First-principles data

- (-111) face of monoclinic-phase HfO2 hydroxylated to 2.3 terminal and 2.3 bridging OH nm⁻² with 2.3 coadsorbed H2O nm⁻², surface Hf atom (bonded to 6 O, and to O of the adsorbate; 1.9 Å below the adsorbate-free surface's top heavy atom) beside intact adsorbed HCOOH, coverage 0.76 × 10¹⁴ cm⁻²: r2SCAN+rVV10 (remark: at best metastable, as a reacted form is lower) Hf-O bond length (min) 2.04 Å, longest Hf-O bond distance 2.21 Å, surface–adsorbate Hf–O bond length 2.22 Å